Calculated properties

When Pd2InSn in Pmmn is calculated with DFT (r2SCAN), the nearest neighbours (Pd–Sn) is 2.72 Å and the nearest neighbours (Pd–In) is 2.76 Å.